r²SCAN with independent particles and HSE06's gap, where absorption reaches 1 per μm gives C42H22O2N6S8 in P-1 (gap: HSE06, wavelength: 589, thickness: 500) (remark: by direct transitions alone, 0.38 eV above the indirect gap) an optical absorption edge taken at α = 1 μm⁻¹ of 1.38 eV.
r²SCAN+U with independent particles and r²SCAN+U's gap, where absorption reaches 1 per μm gives monoclinic V2O3 (gap: own, wavelength: 589, thickness: 500) (remark: by direct transitions alone, 0.10 eV above the indirect gap) an optical absorption edge taken at α = 1 μm⁻¹ of 0.87 eV.